{"compound": "CuSn2O2Cl2", "space_group": "C2/m, No. 12", "method": "r²SCAN+rVV10", "enthalpy of formation [eV atom⁻¹]": -1.19}
{"compound": "sodium silver oxide NaAgO", "space_group": "Cmme, No. 67", "method": "HSE06", "calculated minimum direct energy gap [eV]": 2.330}